Simulation summary

Within DFT (r2SCAN), TaMoSi in P-62m is found to have a heat of formation of -0.57 eV/atom.

Sr3PdSn3Bi2 in P-62m was studied in DFT (PBEsol), where its heat of formation equals -0.70 eV/atom.

Within r²SCAN+SOC, Zr on the Ta site in TaIr4Al5 in P4/mmm (sublattice concentration 1/4) is found to have an electronic density of states near the Fermi level (within about 0.4 eV) of 0.239 states/eV per atom.

A nanosheet of SnAt2 in P6_3mc (2 monolayers) was studied in r²SCAN+rVV10, where its calculated band-gap energy equals 1.64 eV.